Computed values

Formula  Space group  System  Functional  Result
vanadium(III) oxychloride  -  neutral O-site vacancy in a sheet, 24-atom supercell  DFT-PBEsol  work function 5.22 eV
Cu2AlBSe4  I-4  -  DFT (LDA)  calculated band gap 1.51 eV